Simulation summary

HSE06 predicts that Sc on Al's site next to a vacancy of Al in wurtzite AlN (P63mc) (charge -1, spin 1, about Cs symmetry, nucleus: N with 4 Al at 1.89 to 1.90 Å, 2.91 Å from the atom with the most spin, mean of 2 alike) has a principal component of A(¹⁴N) with the smallest absolute value of 0.85 MHz, an intermediate-magnitude principal value of the ¹⁴N hyperfine tensor of 0.85 MHz, a principal ¹⁴N hyperfine coupling constant of largest magnitude of 3.61 MHz and a core spin-polarisation contribution to the ¹⁴N Fermi contact term of -0.82 MHz. HSE06 gives the silicon–cadmium complex (Si_Ga–Cd_Ga) in GaN (charge +1, spin 1/2, about C1 symmetry, nucleus: N with 3 Ga at 1.95 Å and 1 Cd at 2.27 Å, with the most spin) a principal component of A(¹⁴N) with the smallest absolute value of -6.50 MHz, an intermediate-magnitude principal value of the ¹⁴N hyperfine tensor of -6.54 MHz, a principal ¹⁴N hyperfine coupling constant of largest magnitude of 77.1 MHz and a core spin-polarisation contribution to the ¹⁴N Fermi contact term of -28.6 MHz.